First-principles data

Calculations on Ni₅Pt₆Pd (space group Immm) with PET-OMat-S (machine-learned potential) (remark: without LO-TO splitting) yield a top optical phonon of 236 cm-1.
With MACE-MPA-0 (machine-learned potential), we obtain for Ni₂Pt₂Co₃Ru₃ (space group P4mm) (remark: without LO-TO splitting) a top optical phonon of 226 cm-1.
Calculations on In₂Al₃P₂Sb₃ (space group Cm) with PET-OMat-S (machine-learned potential) (remark: without LO-TO splitting) yield a top optical phonon of 401 cm-1.
Calculations on ZnMgS₂ (space group P4̄m2) with PBEsol (remark: without LO-TO splitting) yield a top optical phonon of 349 cm-1.